| compound | space group | system | method | theoretical band gap [eV] |
|---|---|---|---|---|
| tetragonal Cu2InAlTe4 (100) surface | #121 | 6.1 Å thick layer | r2SCAN | 1.00 |